Calculated properties

With optPBE-vdW, we obtain for Cu2GeSTe3Zn in Aem2 (remark: doubtful: it includes the strain energy of another functional's geometry) an energy relative to the Cm ordering of 19.14 meV per atom. Calculations on YGe3 in Cmcm (at 2 GPa) with HSE06 hybrid DFT yield a V/N of 20.0 A^3/atom.